Formula, Symmetry, System, Functional, Remark, Result
cubic strontium hafnate, Pm-3m, -, r2SCAN, doubtful, volume per atom 13.8 Å³/atom
NiCdPb8, C222, on the lattice of NiCdSn8, PBEsol, -, mean density of states in a window of roughly ±0.2 eV centred on EF 0.462 states/eV per atom
C1 Ga2 S1, P3m1, "+3.6% equibiaxial strain in (10-10), other strain components zero", LDA, -, E(ε) − E(0) 25.38 meV atom⁻¹; average in-plane stress (tensile positive) 6.571 GPa
O3 Pd1 S1 Sc2, P-6m2, -, PBEsol, -, E_f -2.05 eV per atom
barium iron niobate, P4/mmm, -, PET-OMat-S (machine-learned potential), -, GH 87.40 GPa; VRH Young's modulus 216.7 GPa; elastic stiffness constant C11 273.3 GPa; elastic stiffness constant C12 88.94 GPa; elastic stiffness constant C13 86.32 GPa; elastic stiffness constant C33 195.2 GPa
ordered In0.5Al0.5P0.5As0.5, R3m, +1% (0001) biaxial strain, PET-OMAD-S+D3(BJ) (machine-learned potential), -, lowest zone-center optical phonon frequency (negative if imaginary) 58.41 cm⁻¹
Al3 B3 N8 Sc2, Pm, -, HSE06, -, computed lowest direct band-gap energy E_dir 3.530 eV
Cs2 Pt3 S2 Se2, Fmm2, "+2% equibiaxial strain in (001), other strain components zero", PBE, doubtful, average electron effective mass 1.10 m0
MgMnOS, Cm, -, PBE, -, average electron effective mass 0.40 m0
Ag1 Ca1 F1 O1, P4/nmm, -, PBE0@PBE, -, computed Eg 2.17 eV
CdZnSeTe, P3m1, +2.4% uniaxial strain along [11-20], PBEsol, without LO-TO splitting, maximum zone-center phonon frequency (no LO-TO splitting) 184 cm⁻¹
ZrTiSiGe, Pmmm, -, SCAN, -, mean density of states in a window of roughly ±0.2 eV centred on EF 0.452 states/eV per atom; average vF 3.855 10⁵ m/s